* Ba2MgAu3Al4 [P-4m2, no. 115]: r²SCAN σ_abs/V for a small spherical nanoparticle in water at λ = 400–700 nm 23 μm²/μm³, σ_abs/V for a small spherical nanoparticle in water at λ = 700–1350 nm 6.2 μm²/μm³
* Ca3InN3 [P63/m, no. 176]: r²SCAN electron density-of-states effective mass 0.24 m0, 300 K effective density of conduction-band states NC 3e+18 cm⁻³, ΔE to next CB 1.25 eV, hole effective mass mh* 1.4 m0, hole density-of-states effective mass 5.5 m0, effective density of states in the valence band at 300 K 3.3e+20 cm⁻³
* V7W [R-3m, no. 166]: r²SCAN formation enthalpy 0.0 eV atom⁻¹
* Zr6Ti12O [R-3m, no. 166]: r²SCAN G 43.7 GPa, Young's modulus 116 GPa, negative ratio of transverse to axial strain 0.33, ρ_calc 5.37 g/cc, bulk modulus 111 GPa, universal elastic anisotropy index 0.05
* Rb2SrP2O6 [C2/m, no. 12]: r²SCAN mean Bader charge on rubidium atoms 0.87 e, mean Bader charge on strontium atoms 1.69 e, mean Bader charge on phosphorus atoms 3.03 e, mean Bader charge on oxygen atoms -1.58 e
* TaNi7As2 [I4/mmm]: r²SCAN Bader volume averaged over Ta sites 12.6 Å3, Bader volume averaged over Ni sites 12.0 Å3, Bader volume averaged over As sites 15.8 Å3
* MgAuF6 [R-3, no. 148]: r²SCAN magnitude of ms(Au) with SOC 0.41 μB, net spin magnetic moment including spin–orbit interaction 0.98 μB per formula unit
* Ba6Au5P [Immm, no. 71]: r²SCAN spectral width of the indefinite-permittivity range 0.00 eV, mean ε2 over 800–2500 nm (interband only, no Drude term) 18
* TaIr4Al5 [P4/mmm, no. 123]: r²SCAN electric field gradient Vzz at Ta 20.0 ×10²¹ V/m², Ta quadrupolar asymmetry parameter ηQ 0.00, absolute value of the nuclear quadrupole coupling constant of tantalum 1536 MHz, highest NQR transition frequency for Ta 329 MHz
* HfCuAl [Imma]: r²SCAN occupation n_5d per Hf atom 3.2, Hf 5d-band center vs. EF (occupied states) -1.92 eV, occupation n_3d per Cu atom 9.7, Cu 3d-band center vs. EF (occupied states) -3.52 eV, occupation n_3p per Al atom 2.6, Al 3p-band center vs. EF (occupied states) -3.39 eV
* BaCa3Al8 [R3m, no. 160]: r²SCAN elastic stiffness constant C11 107 GPa, elastic stiffness constant C12 29.6 GPa, elastic stiffness constant C13 27.9 GPa, elastic stiffness constant C33 105 GPa, elastic stiffness constant C44 36.4 GPa, elastic stiffness constant C14 -2.2 GPa
* Sr3Au2Bi2 [C2/m, no. 12]: r2SCAN+rVV10 cell volume per atom 31 A^3/atom
* Ni8PtGe2 [Immm, no. 71]: r²SCAN occupation n_4p per Ge atom 3.2, Ge 4p-band center vs. EF (occupied states) -4.68 eV
* La2RhSn2 [C2/m, no. 12]: r²SCAN occupation n_5s per Sn atom 1.4, Sn 5s-band center vs. EF (occupied states) -7.36 eV, occupation n_5p per Sn atom 2.8, Sn 5p-band center vs. EF (occupied states) -2.06 eV
* Y2ZnInAl [P21/m, no. 11]: r²SCAN formation enthalpy -0.5 eV atom⁻¹
* C16H13NO7Zn [P-1, no. 2]: r2SCAN+rVV10 occupation n_2p per C atom 2.6, carbon 2p band centre (filled states only, valence band top at zero) -5.18 eV, occupation n_2p per O atom 4.8, oxygen 2p band centre (filled states only, valence band top at zero) -4.10 eV
* Cs2Pb2Ti2O7 [P-3m1, no. 164]: r²SCAN cell volume per atom 21 A^3/atom
* Y4RuZn [C2/c, no. 15]: r²SCAN Ru local moment -0.05 μB
* CdAlSbS [R3m, no. 160]: r2SCAN+rVV10 elastic stiffness constant C11 96.1 GPa, elastic stiffness constant C12 39.1 GPa, elastic stiffness constant C13 35.1 GPa, elastic stiffness constant C33 106 GPa, elastic stiffness constant C44 20.0 GPa, elastic stiffness constant C14 -8.3 GPa
* SrZnBr4 [I41/a, no. 88]: r2SCAN+rVV10 energy separation between the two highest valence bands 0.00 eV
* Sc2MgIr5B2 [P4/mbm, no. 127]: r²SCAN mean ε2 over 800–2500 nm (interband only, no Drude term) 15
* Y6C2OSe3 [C2/m, no. 12]: r²SCAN ε′(633 nm) 6.6, absorptive part ε2 of the complex permittivity for 633 nm light 3.9
* K3Y2USe6 [C2/m, no. 12]: r2SCAN+rVV10 computed electronic band gap 0.3 eV
* TlBeScS3 [Cmcm, no. 63]: r²SCAN energy separation between the two highest valence bands 0.43 eV